Calculated properties

compound  symmetry  system  theory  remark  result
CoSi  P213  random distribution of interstitial oxygen, defect-to-lattice-site ratio 12.0:100, initial spin moments aligned parallel  LDA on PBEsol geometries  a cell changed shape, which a film might not allow; not fully relaxed  density of states at the Fermi level 0.47 states/(eV atom)
Ru  P63/mmc  Hf randomly substituted for Ru, c = 3.1/100 per lattice site  r²SCAN on PBEsol geometries  -  density of states at the Fermi level 0.76 states/(eV atom)
Al3Sc  Pm-3m  random distribution of interstitial fluorine, c = 12.0/100 per lattice site  DFT-PBEsol  the interstitials may not be on their most stable site; not fully relaxed  density of states at the Fermi level 0.37 states/(eV atom)
OsSi  Pm-3m  freestanding (110) thin film (t = 1.46 nm), 7-layer slab  PBEsol on rescaled r²SCAN geometries  -  density of states at the Fermi level 0.368 states/(eV atom)
PdSi  Pnma  free-standing [001] nanowire (d = 0.61 nm), wire stoichiometry Pd6Si6, 12 atoms in the 1D unit cell  DFT-r2SCAN  -  density of states at the Fermi level 0.620 states/(eV atom)
Rh  Fm-3m  Cu randomly substituted for Rh, c = 12.0/100 per lattice site  r²SCAN on PBEsol geometries  -  density of states at the Fermi level 1.2 states/(eV atom)
NiSi  Pnma  F randomly substituted for Si, defect-to-lattice-site ratio 6.2:100, corresponding to 12% of the silicon positions  r²SCAN on PBEsol geometries  many defects may have changed form on relaxing; a cell changed shape, which a film might not allow  density of states at the Fermi level 0.30 states/(eV atom)
TiSi2  Fddd  Ru randomly substituted for Ti, defect-to-lattice-site ratio 6.2:100, corresponding to 19% of the titanium positions  DFT-PBEsol  -  density of states at the Fermi level 0.36 states/(eV atom)
OsAl  Pm-3m  freestanding (100) thin film (t = 1.95 nm), atomic layers: 13, termination: Al on both faces  DFT-r2SCAN  -  density of states at the Fermi level 0.564 states/(eV atom)
Ni48Al12O40 (amorphous)  -  melt-quenched, aligned starting moments  DFT-PBEsol  its elements have begun to separate, so it may depend on the cell's size; a learned potential made the glass  density of states at the Fermi level 0.75 states/(eV atom)
ZrSi2  Cmcm  free-standing 0.42 nm diameter [100] nanowire, 3 atoms per repeat, as ZrSi2  PBEsol on rescaled r²SCAN geometries  another spin state competes  density of states at the Fermi level 0.969 states/(eV atom)
amorphous Ru50Ta50  -  melt-quenched  DFT-PBEsol  a learned potential made the glass  density of states at the Fermi level 0.76 states/(eV atom)
ScAl  Pm-3m  free-standing [110] nanowire (d = 0.78 nm), wire stoichiometry Al6Sc6, 12 atoms in the 1D unit cell  DFT-r2SCAN  magnetic here, unlike the bulk, perhaps spuriously  density of states at the Fermi level 0.516 states/(eV atom)
VSi2  P6222  antisite mixing between the sublattices, LRO parameter η = 0.76 (η = 1 perfectly ordered, η = 0 random), spins initialized parallel  LDA on PBEsol geometries  -  density of states at the Fermi level 0.51 states/(eV atom); excess energy per atom over the defect-free crystal 0.215 eV/atom
Mo3Al  Pm-3n  free-standing 0.56 nm diameter [100] nanowire, 8 atoms per repeat, as Al2Mo6  PBEsol + non-self-consistent spin-orbit coupling on rescaled r²SCAN geometries  -  density of states at the Fermi level 0.697 states/(eV atom)
Os  P63/mmc  freestanding (0001) thin film (t = 0.65 nm), slab of 3 atomic layers, ordered O adlayer (7.7 atoms/nm²) on the top surface  PBEsol on rescaled r²SCAN geometries  -  DOS at EF per conductor atom 0.835 states/(eV atom)
PtAl2  Fm-3m  free-standing 0.42 nm thick (110) film, 2 atomic layers  PBEsol on rescaled r²SCAN geometries  -  density of states at the Fermi level 0.979 states/(eV atom)
Os2Al3  I4/mmm  free-standing 1.42 nm thick (001) film, 10 atomic layers, both faces Al-terminated and cut 1.26 Å above the next Os layer  RPBE on rescaled r²SCAN geometries  -  density of states at the Fermi level 0.251 states/(eV atom)
WC  P-6m2  free-standing 1.28 nm thick (0001) film, 9 atomic layers, both faces W-terminated, with 6.8 N atoms/nm² adsorbed in an ordered layer on the top face  DFT-r2SCAN  -  DOS at EF per conductor atom 0.307 states/(eV atom)
WSi2  I4/mmm  freestanding (110) thin film (t = 1.14 nm), slab of 5 atomic layers, ordered Cl adlayer (5.6 atoms/nm²) on the top surface  PBEsol on rescaled r²SCAN geometries  -  DOS at EF per conductor atom 0.558 states/(eV atom)
Cu  Fm-3m  Ga randomly substituted for Cu, c = 2.9/100 per lattice site  r²SCAN on PBEsol geometries  -  density of states at the Fermi level 0.27 states/(eV atom)
HfSi2  Cmcm  freestanding (001) thin film (t = 1.09 nm), 6-layer slab  DFT-r2SCAN  -  density of states at the Fermi level 0.209 states/(eV atom)
Ni60Al15O25 (amorphous)  -  melt-quenched, aligned starting moments  DFT-PBEsol  its elements have begun to separate, so it may depend on the cell's size; a learned potential made the glass  density of states at the Fermi level 1.0 states/(eV atom)
CuAl2  I4/mcm  Ge randomly substituted for Al, defect-to-lattice-site ratio 2.9:100, corresponding to 4% of the aluminum positions  DFT-PBEsol  -  density of states at the Fermi level 0.32 states/(eV atom)